Computed values

- Sn3Fe2V [#65]: TM magnetization M 0.8 μ_B/atom
- Fe2SrO6 [#193]: HSE06 (remark: not the ground state) magnetization M 0.7 μ_B/atom